compound	symmetry	theory	mean atomic volume [Å^3/atom]
BaCa2OsO6(O2)	P-1, triclinic	DFT (r2SCAN)	13.1